1. SnMoS₄ in P-6m2, no. 187, tin-site indium (In_Sn), doped with 25% indium: DFT-LDA (remark: doubtful) net magnetic moment of the simulation cell (spin only) 0.000 Bohr magnetons, highest spin moment of any atom 0.000 Bohr magnetons
2. YNbSi₄ in Amm2, no. 38: PET-OMAD-S (machine-learned potential) softest optical mode frequency at q = 0 (negative if unstable) 150.1 cm-1
3. Mn₂P₂As₃BrCl₂ in Cm, no. 8: HSE06 hybrid DFT calculated energy gap 0.00 eV
4. HfZrO4 in I41/a: GGA-PBE a-axis length 5.099 angstrom, unit-cell edge length c 10.51 angstrom, density 8.111 g/cm3, ⟨d_NN⟩ 2.065 angstrom, minimum nearest-neighbour distance 2.062 angstrom